{"compound": "gaseous PMe2Ph", "system": "name: dimethyl(phenyl)phosphine", "method": "PBE0-D3(BJ)//ωB97X-D3(BJ)", "remark": "not checked against measurements", "ionisation energy (vertical) [eV]": 7.91, "AIE [eV]": 7.23}
{"compound": "gaseous CH3CF3", "system": "name: 1,1,1-trifluoroethane", "method": "B2GP-PLYP-D3(BJ)//ωB97X-D3(BJ)", "ionisation energy (vertical) [eV]": 13.82, "AIE [eV]": 12.31}
{"compound": "gaseous CH2FI", "system": "name: fluoroiodomethane", "method": "ωB97M-V//ωB97X-D3(BJ)", "ionisation energy (vertical) [eV]": 9.75, "AIE [eV]": 9.65}
{"compound": "gaseous InMe(nPr)", "system": "name: methyl(propyl)indium", "method": "PBE0-D3(BJ)//ωB97X-D3(BJ)", "remark": "not checked against measurements", "ionisation energy (vertical) [eV]": 6.61, "AIE [eV]": 5.63, "EA_v [eV]": 0.71, "EA_adiab [eV]": 1.15, "anion VDE [eV]": 1.37}